Calculated properties

CNb [Fm-3m], Ru_i migration; r2SCAN (remark: not checked against measurements); migration barrier (in all three dimensions) 1.10 eV; solution energy at the highest saddle (against bulk Ru) 8.73 eV
4H-CSi [P63mc], migration of the Al_Si–Va_Si pair, path: the lowest for long-range travel within one plane, charge -1; HSE06 (remark: the pair may not be bound; not checked against measurements); migration barrier 5.39 eV
NTa2 [P-31m], Ni diffusion by exchange with a vacancy, on Ta's site, paired with a vacancy of Ta; r2SCAN (remark: not checked against measurements; activation energies built on it missed their lab check); migration barrier (within the (001) plane) 3.27 eV; upper bound on the migration barrier (in all three dimensions) 3.35 eV
B2Ti [P6/mmm], Co diffusion by exchange with a vacancy, on Ti's site, paired with a vacancy of Ti; PBEsol on r2SCAN geometries (remark: not checked against measurements; activation energies built on it missed their lab check); migration barrier (within the (001) plane) 5.19 eV; upper bound on the migration barrier (in all three dimensions) 8.81 eV; top of the highest hop in which the guest moves (above the lowest guest-vacancy pair) 2.57 eV
θ-Al2O3, F_i migration, path: the lowest for long-range travel along one line, charge -1; PBEsol (remark: not checked against measurements); migration barrier 0.52 eV; migration volume (positive if pressure raises the barrier) -2.8 Å³; slope of the migration barrier with tensile biaxial strain in the (001) plane 37 meV/%; slope of the migration barrier with tensile strain under uniaxial stress along [100] 97 meV/%
Al adatom on Ru2Al3(001) (Os2Al3 prototype, Al-terminated), ideal cut, lowest-energy termination; PBEsol (remark: the same calculation in r2SCAN missed its lab check on pure metals' adatoms; uses lower magnetic states in which it wasn't relaxed); migration barrier 0.25 eV; activation energy of diffusion, formation plus migration (stoichiometric crystal at 300 °C) 2.22 eV
HfO2 [Pca21], Cr migration by the interstitial mechanism, path: the lowest for long-range travel along one line, charge +3; r2SCAN (remark: not checked against measurements); migration barrier 3.34 eV; migration volume (positive if pressure raises the barrier) -4.1 Å³
V_Si on the Pd/Si-terminated (11-21) surface of Fe2P-type Pd2Si, top atoms shifted to the lowest form found in the cut's own cell; PBEsol (remark: the same calculation in r2SCAN missed its lab check on pure metals' adatoms; a lower path may exist; may depend on the cell's size; the crystal distorts easily, so it may depend on the cell); migration barrier (along [11-2]) 2.41 eV; activation energy of diffusion, formation plus migration (along [11-2], stoichiometric crystal at 300 °C) 3.34 eV
HfN [Fm-3m], Al_i migration; PBEsol on r2SCAN geometries (remark: not checked against measurements); migration barrier (in all three dimensions) 2.02 eV; solution energy at the highest saddle (against bulk Al) 11.41 eV; energy of the true interstitial above the lowest form, where it takes a host atom's site 0.10 eV; migration barrier as a true interstitial, never resting on a host atom's site 1.92 eV
Si2W [I4/mmm], La diffusion by exchange with a vacancy, on Si's site, paired with a vacancy of Si; optB86b-vdW on r2SCAN geometries (remark: not checked against measurements; an upper bound; activation energies built on it missed their lab check); migration barrier (within the (001) plane) 1.98 eV; upper bound on the migration barrier (in all three dimensions) 2.90 eV
C [Fd-3m], migration of the As_C–Va_C pair, path: the lowest for long-range travel, charge -1; PBEsol (remark: depends on the cell's size); migration barrier 8.08 eV
Si2Ti [Fddd], In_i migration, axes a < b < c; RPBE on r2SCAN geometries (remark: not checked against measurements); migration barrier (along [10-1]) 1.49 eV; migration barrier (in all three dimensions) 1.60 eV; solution energy at the highest saddle (against bulk In) 5.43 eV
IrSi [Pnma], interstitial Si; RPBE (remark: the same calculation in r2SCAN missed its lab check on diffusion in compounds; the perfect crystal would probably distort at 0 K; the crystal distorts easily, so it may depend on the cell); migration barrier (along b) 0.51 eV; migration barrier (along c) 0.51 eV
CTi [Fm-3m], Co diffusion by exchange with a vacancy, on Ti's site, paired with a vacancy of Ti; optB86b-vdW on r2SCAN geometries (remark: not checked against measurements; an upper bound; a lower path may be missing; activation energies built on it missed their lab check); migration barrier (in all three dimensions) 5.49 eV; top of the highest hop in which the guest moves (above the lowest guest-vacancy pair) 4.42 eV
AsGa, migration of the N_As–Va_As pair, path: the lowest for long-range travel, charge +1; HSE06; migration barrier 2.63 eV
LuSi [Cmcm], Si_Lu–V_Lu defect complex; r2SCAN (remark: this method missed its lab check on diffusion in compounds; its lowest form is 2 × Lu vacancy plus Si interstitial; a lower path may exist); migration barrier (along a) 1.72 eV; activation energy of diffusion, formation plus migration (along a, stoichiometric crystal at 300 °C) 6.48 eV; migration barrier counted from the lowest metastable state on its path (along a) 1.58 eV; saddle-point energy relative to the unreconstructed defect (along a) 1.67 eV; migration barrier (along b) 2.03 eV; activation energy of diffusion, formation plus migration (along b, stoichiometric crystal at 300 °C) 6.79 eV
diffusion of the Al vacancy along the coincidence interface of RuAl(110) with Ti(0001), matched at 10:18 surface cells, rotated by 5.3°, Ti strained by -2.2% and -4.2%; r2SCAN (remark: this method missed its lab check; an idealized interface; metastable, as the host can rebuild around the defect); migration barrier (along [001]) 2.73 eV; migration barrier (along [1-10]) 2.73 eV
TaC [Fm-3m], Mo migration by the vacancy mechanism, on Ta's site, paired with a vacancy of Ta; optB86b-vdW on r2SCAN geometries (remark: not checked against measurements; a lower path may be missing; activation energies built on it missed their lab check); migration barrier (in all three dimensions) 5.10 eV; top of the highest hop in which the guest moves (above the lowest guest-vacancy pair) 4.68 eV
CuAl [C2/m], Cu vacancy, cell with β = 125°; r2SCAN (remark: this method missed its lab check on diffusion in compounds; the path runs obliquely to this direction); migration barrier (along c) 1.47 eV; activation energy of diffusion, formation plus migration (along c, stoichiometric crystal at 300 °C) 1.88 eV
diffusion of the Al self-interstitial along the coincidence interface of RuAl(110) with Ta-terminated WC-type TaN(0001), matched at 6:10 surface cells, rotated by 24.7°, TaN strained by 1.6% and -0.5%; PBEsol (remark: the same calculation in r2SCAN missed its lab check; an idealized interface); migration barrier (along [001]) 1.27 eV; migration barrier (along [1-10]) 1.27 eV
Mo_ad on the Al-terminated (201) surface of Al8Mo3 (C2/m), top atoms shifted to the lowest form found in the cut's own cell, cell with β = 101°; PBEsol (remark: the same calculation in r2SCAN missed its lab check on pure metals' adatoms; a lower form of the defect may exist; may not be converged with the cell's size; this form of the face wouldn't be stable in equilibrium); migration barrier (along [0-10]) 1.00 eV; activation energy of diffusion, formation plus migration (along [0-10], stoichiometric crystal at 300 °C) 1.90 eV
AlCTa2 [P63/mmc], W_i migration; optB86b-vdW on r2SCAN geometries (remark: not checked against measurements); migration barrier (within the (001) plane) 1.00 eV; upper bound on the migration barrier (in all three dimensions) 8.71 eV; solution energy at the highest saddle (against bulk W) 4.10 eV
Rh adatom on the MnP-type RhSi(010) surface with mixed Rh/Si termination, ideal cut; r2SCAN (remark: this method missed its lab check on pure metals' adatoms; a lower path may exist); migration barrier (across [100]) 2.37 eV; activation energy of diffusion, formation plus migration (across [100], stoichiometric crystal at 300 °C) 2.76 eV
Ta4N3 [I4/mmm], Ru migration by the vacancy mechanism, an ordered alloy, on Ta's site, paired with a vacancy of Ta; PBEsol on r2SCAN geometries (remark: not checked against measurements; activation energies built on it missed their lab check); migration barrier (within the (001) plane) 3.59 eV; upper bound on the migration barrier (in all three dimensions) 4.06 eV; top of the highest hop in which the guest moves (above the lowest guest-vacancy pair) 1.38 eV